DFT (LDA) run on YMnGe (space group #62), Mo dopant on a Mn site, 1 in 8 (remark: doubtful: it includes the strain energy of another functional's geometry) finished: substitution energy = 0.21 eV
BEEF-vdW run on c-Zr₃N₄ (space group #220), K dopant on a Zr site, 1 in 12 finished: substitution energy = 6.96 eV